Mg2CdZnO4 [Cm] by DFT (r2SCAN) => E_form -2.1 eV atom⁻¹
Sr2SbAs5 [Cm] by DFT (r2SCAN) => E_form -0.7 eV atom⁻¹
Li2RaSiSe4 [I-42m] by MS0 => reciprocal of the direction-averaged inverse hole effective mass 0.894 m_e
BaMgHg2Al2 [P-3m1] by DFT-PBEsol (remark: without LO-TO splitting) => highest optical phonon frequency at Γ 252 1/cm